Computed values

Compound & Case & Functional & Remark & Result \\
\hline
loss of one H atom from adsorbed CH$_{3}$OH to the Ir(111) surface, leaving CH$_{3}$O* and H*, at a chlorine precoverage of 7.8 atoms per nm² & 1.03 nm² surface supercell & RPBE//rev-vdW-DF2 & the layer rearranges into a higher form than its reference, and a lower one may exist; the search may have missed a lower arrangement of the layer; the reactant is unbound in this method, so this means little & E$_{a}$ from the adsorbed reactant 1.50 eV \\
reaction Rh(EtCp)(cod)* → Rh(EtCp)* + cod* on Rh(111) precovered with 1.3 (EtCp) per nm² & 1.57 nm² cell, cod: 1,5-cyclooctadiene & r2SCAN+rVV10//rev-vdW-DF2 & the same calculation in rev-vdW-DF2 missed its lab check on clean surfaces' barriers; DFT didn't follow the whole path; the slab's lower magnetic state isn't used & E$_{a}$ from the adsorbed reactant 1.58 eV \\
reaction Ru(CH2CHCHCH2)(PhEt)* → Ru(PhEt)* + CH2CHCHCH2* on Ru(0001) precovered with 1.3 PhEt per nm² & 1.59 nm² cell, PhEt: ethylbenzene & optB88-vdW//rev-vdW-DF2 & the same calculation in rev-vdW-DF2 missed its lab check on clean surfaces' barriers; an adsorbate's ring lies on the surface, and has nearly left its metal; the barrier may be far too high, as the path may not begin at the reactant's lowest pose; DFT didn't follow the whole path & E$_{a}$ from the adsorbed reactant 0.50 eV \\
SiHCl$_{3}$(ads) → SiHCl$_{2}$(ads) + Cl(ads) on TiSi$_{2}$(111) (C54 phase, Si termination, Si precoverage 8.8 nm⁻²) & 1.36 nm² surface supercell & RPBE//rev-vdW-DF2 & the reactant is unbound in this method, so this means little & E$_{a}$ from the adsorbed reactant 1.14 eV \\
the reaction MoO2(acac)2* → MoO2(CH3C(O)CHC(CH2)O)(acac)* + H* on Mo(321) precovered with 5.4 CO per nm² & 1.67 nm² cell, acac: acetylacetonate & rev-vdW-DF2 & this method missed its lab check on clean surfaces' barriers; the surface itself rearranges; the layer rearranges into a higher form than its reference, and a lower one may exist & E$_{a}$ from the adsorbed reactant 0.93 eV; E$_{TS}$ − E(gas-phase reactant) -4.02 eV \\
reaction Al(CH3)2Cl* → Al(CH3)2* + Cl* on Al-terminated θ-CuAl2(001) precovered with 1.1 iPr-amd per nm² & 1.83 nm² cell, iPr-amd: N,N'-diisopropylacetamidinate & optB88-vdW//rev-vdW-DF2 & the same calculation in rev-vdW-DF2 missed its lab check on clean surfaces' barriers & E$_{a}$ from the adsorbed reactant 0.22 eV; E$_{TS}$ − E(gas-phase reactant) -1.27 eV \\
the reaction Mo(N(CH3)2)4* → Mo(CH3NCH2)(N(CH3)2)3* + H* on Si-terminated tetragonal MoSi2(112) precovered with 19.4 Mo per nm² & 1.65 nm² cell & r2SCAN+rVV10//rev-vdW-DF2 & the same calculation in rev-vdW-DF2 missed its lab check on clean surfaces' barriers & E$_{a}$ from the adsorbed reactant 0.27 eV; E$_{TS}$ − E(gas-phase reactant) -5.42 eV \\
the reaction Al(CH3)(Cp)* → Al(Cp)* + CH3* on Al/Cu-terminated η2-CuAl(001) (axes b < c < a) & - & rev-vdW-DF2 & this method missed its lab check & E$_{a}$ from the adsorbed reactant 0.39 eV \\
surface reaction SiCl$_{4}$* → SiCl$_{3}$* + Cl* over NiSi(111) (Ni/Si termination) at a Me-amd coverage of 1.9 per nm² & 1.54 nm² cell, Me-amd: N,N'-dimethylacetamidinate & rev-vdW-DF2 & this method missed its lab check on clean surfaces' barriers; the search may have missed a lower arrangement of the layer; the saddle is mainly another motion than the bond's breaking & E$_{a}$ from the adsorbed reactant 0.61 eV; E$_{TS}$ − E(gas-phase reactant) 0.08 eV \\
reaction Co(CH$_{3}$C(O)CC(CH$_{3}$)O)* → Co* + CH$_{3}$C(O)CC(CH$_{3}$)O* on Co/Si-terminated CoSi$_{2}$(110) & - & r2SCAN+rVV10//rev-vdW-DF2 & the same calculation in rev-vdW-DF2 missed its lab check; the barrier may be too low, as DFT didn't follow the whole path & E$_{a}$ from the adsorbed reactant 0.36 eV \\